Calculations on Fe migration by the interstitial mechanism in MoC (P-6m2) with r2SCAN yield a QTAIM (Bader) net atomic charge of Fe at the saddle point of 0.04 e, a m_Fe at the TS of 1.43 μ_B, a defect relaxation volume in the saddle-point configuration of 12.8 Å3, a d_min(Fe-C) at the TS of 1.92 Å and a d_min(Fe-Mo) at the TS of 2.26 Å.
Calculations on an extra Fe atom in amorphous Al2O3 (charge 0, mean over cells' lowest sites) with r2SCAN (remark: a learned potential made the glass) yield an electrons lost by Fe according to Bader charge analysis of 0.17 e and a total magnetic moment of 2.5 μ_B.
Calculations on a Fe atom occupying a Ti lattice site in hexagonal titanium silicocarbide (P63/mmc, hexagonal) (most favorable crystallographically distinct site) with r2SCAN yield a QTAIM atomic charge q(Fe) of 0.72 e, a local magnetic moment on Fe of 2.56 μ_B, a defect relaxation volume of -4.1 Å3, a d_min(Fe-C) of 2.05 Å and a d_min(Fe-Si) of 2.63 Å.
Calculations on a Fe interstitial defect in hexagonal tantalum disilicide (P6222, hexagonal) with r2SCAN yield a QTAIM atomic charge q(Fe) of -1.67 e, a local magnetic moment on Fe of 0.9 μ_B, a defect relaxation volume of 13.7 Å3, a d_min(Fe-Si) of 2.11 Å and a d_min(Fe-Ta) of 2.67 Å.
With r2SCAN, we obtain for a Fe atom occupying a Ni lattice site in orthorhombic dinickel silicide (Pnma, orthorhombic) (most favorable crystallographically distinct site) a QTAIM atomic charge q(Fe) of 0.18 e, a local magnetic moment on Fe of 2.04 μ_B, a defect relaxation volume of 1.3 Å3, a d_min(Fe-Si) of 2.34 Å and a d_min(Fe-Ni) of 2.55 Å.
With r2SCAN, we obtain for interstitial Fe (Fe_{i}) diffusion in tetragonal Nb4N3 (I4/mmm, tetragonal) a QTAIM (Bader) net atomic charge of Fe at the saddle point of 0.02 e, a m_Fe at the TS of 0 μ_B, a defect relaxation volume in the saddle-point configuration of 18.0 Å3, a d_min(Fe-N) at the TS of 1.83 Å and a d_min(Fe-Nb) at the TS of 2.03 Å.
With r2SCAN, we obtain for a Fe atom occupying a P lattice site in hexagonal molybdenum phosphide (P-6m2, hexagonal) a QTAIM atomic charge q(Fe) of 0.10 e, a local magnetic moment on Fe of 2.85 μ_B, a defect relaxation volume of 2.1 Å3, a d_min(Fe-Mo) of 2.52 Å and a d_min(Fe-P) of 3.12 Å.
With r2SCAN, we obtain for a Fe atom occupying a Rh lattice site in orthorhombic rhodium silicide (Pnma, orthorhombic) a QTAIM atomic charge q(Fe) of 0.19 e, a local magnetic moment on Fe of 2.18 μ_B, a defect relaxation volume of -1.5 Å3, a d_min(Fe-Si) of 2.39 Å and a d_min(Fe-Rh) of 2.76 Å.